HSE06 gives C11H9CeN2O7 (P-1) a calculated band gap of 3.25 eV.

HSE06 predicts that NpSr2NaO6 (P21/c) has a calculated band gap of 3.19 eV.

r2SCAN predicts that SnRu3Ti2 (P4/mmm) has a calculated band gap of 0.00 eV.

HSE06 predicts that HfMnO3 (R-3) has a calculated band gap of 4.79 eV.